Calculated properties

Formula  System  Method  Remark  Total electron-impact ionization cross section at 50 eV [Å²]  Total electron-impact ionization cross section at 70 eV [Å²]  Total electron-impact ionization cross section at 100 eV [Å²]  Total electron-impact ionization cross section at 200 eV [Å²]  Total electron-impact ionization cross section at 500 eV [Å²]  Total electron-impact ionization cross section at 1000 eV [Å²]
gaseous IrCp(cod)  name: (1,5-cyclooctadiene)(cyclopentadienyl)iridium  binary-encounter-Bethe (BEB) theory on G0W0 levels//ωB97X-D3(BJ)  not checked against measurements  41.7  43.2  41.5  32.4  18.8  11.3
gaseous Ga(NEt2)2  name: bis(diethylamido)gallium  binary-encounter-Bethe (BEB) theory on G0W0 levels//ωB97X-D3(BJ)  not checked against measurements  31.0  32.6  31.7  25.2  15.0  9.15